{"formula": "rhombohedral Al2CoFe4", "sg": "R3m", "xc": "DFT-r2SCAN", "net magnetic moment [μB/atom]": 1.55}